Compound & Case & Theory & Remark & Intrinsic barrier from the adsorbed state [eV] & ETS − E_separated reactants [eV] & Reverse reaction barrier with an intermediate as the initial state [eV] & max_(i<j) (Ej − Ei) along the reaction path, including desorption [eV] \\
\hline
α-quartz SiO2(0001) with 9.7 geminal OH groups per nm² & etch step (*O)2SiF(OH) + HF(g) + NH3(g) → (*O)SiF2(OH) + *OH + NH3(g) (HF breaking the Si-O back bond, with NH3 as the proton's relay), 1.44 nm² slab cell & HSE06-D3(BJ)//r2SCAN+rVV10 & r2SCAN+rVV10 missed its lab check on barriers & 1.31 & -0.04 & 0.59 & 1.31 \\